* Na2PtS2 (Immm): r²SCAN electronic permittivity 5.85